Computed values

| Formula | System | Method | Remark | Isotropic ⁶⁹Ga hyperfine coupling a [MHz] | Axial ⁶⁹Ga hyperfine coupling b (A∥ = a + 2b) [MHz] |
|---|---|---|---|---|---|
| alpha-GaN | vacancy-aluminum pair (V$_\text{Ga}$–Al$_\text{Ga}$), charge -1, spin 1, about C1 symmetry, nucleus: Ga with 4 N at 1.92 to 1.96 Å, 1.92 Å from the atom with the most spin, the 2nd highest in isotropic coupling's size of 3 such | hybrid DFT (HSE06) | the isotropic part lacks core polarization | -51.3 | 0.53 |